Computed values

At the AM05 level, a neutral C vacancy (next to 2 Si and 2 W) in WTi2SiC4 (space group Pm) (32-atom cell) shows an electronic DOS in a window of about ±0.4 eV centered on the Fermi energy of 0.381 states/eV per atom.
At the HSEsol level, a two-dimensional (2D) nanosheet of SnCu2Cl6 (space group R-3) (2-layer-thick film) shows a CBM depth below vacuum of 4.69 eV.
At the DFT (PBEsol) level, In4AsSb3 (space group C2/m) shows an electronic DOS in a window of about ±0.2 eV centered on the Fermi energy of 0.581 states/eV per atom, a G_VRH of 18.72 GPa, a Hill-averaged Young's modulus of 50.80 GPa, a Poisson's ratio from the Hill-averaged bulk and shear moduli of 0.357, a polycrystalline longitudinal elastic wave velocity v_l of 3.434 km/s and a transverse acoustic velocity v_T in polycrystalline form of 1.621 km/s.
According to r2SCAN+SOC, PtIrSi (space group F-43m) has an electronic DOS in a window of about ±0.4 eV centered on the Fermi energy of 0.328 states/eV per atom.
At the hybrid DFT (HSE06) level, a neutral selenium-site vacancy (site 7 of 10) in Nb3Se5 (space group P1) (48-atom supercell, Nb-rich conditions) (remark: doubtful: it includes the strain energy of another functional's geometry) shows a formation energy E_f of 1.66 eV.
According to MACE-MPA-0+D3(BJ) (machine-learned potential), Sr2Ba2SO3 (space group I4/mmm) has a cell volume per atom of 22.5 A^3/atom.
According to DFT (r2SCAN), a (110)-oriented surface of AlCoRuTi (space group F-43m) (film thickness 10.4 Å) has a work function φ of 4.49 eV.
According to DFT-LDA, Al2Fe3 (space group Fdd2) has a net spin moment of 1.27 μ_B/atom.
According to PBE0, Ga2In2P3As (space group Fmm2) has a computed width of the largest electronic gap close to E_F of 2.060 eV and a computed occupied-unoccupied gap of 2.060 eV.
At the DFT (PBEsol) level, a neutral niobium-site vacancy (site 3 of 4) in Nb4Ta2C3 (space group Cm) (27-atom supercell, referenced to the pure elements) shows a formation energy E_f of 5.14 eV.
According to hybrid DFT (HSE06), neutral antisite platinum on the indium sublattice in InZnPt2Sr (space group I-4m2) (25-atom supercell, referenced to the pure elements) (remark: doubtful: it includes the strain energy of another functional's geometry) has a formation energy E_f of 0.63 eV.
At the DFT (PBEsol) level, a neutral neptunium-site vacancy in rock-salt neptunium nitride (simulation box of 32 atoms) shows an electronic DOS in a window of about ±0.4 eV centered on the Fermi energy of 2.032 states/eV per atom, a degree of spin polarisation around E_F of 70.23 % and a maximum atom-resolved spin moment of 2.506 μB.
At the hybrid DFT (HSE06) level, the (10-10) surface of CuPd6AuSn4 (space group P-3m1) (11.7 Å film) shows an electronic DOS in a window of about ±0.2 eV centered on the Fermi energy of 0.318 states/eV per atom.
According to DFT (r2SCAN), a (10-10)-oriented surface of Zn3Cu2Au3 (space group P-62m) (film thickness 12.1 Å) has a computed bandgap of 0.00 eV.
At the DFT (r2SCAN) level, a (100)-oriented surface of Pt6IrFe (space group I4/mmm) (film thickness 9.6 Å) shows a computed bandgap of 0.00 eV.
According to HSE12s, Zr4AsSe3S2 (space group C2/m) (remark: doubtful: it includes the strain energy of another functional's geometry) has a formation energy referenced to the C2/m phases of Zr4AsSe5 and Zr4AsS5 of -3.346 meV/atom.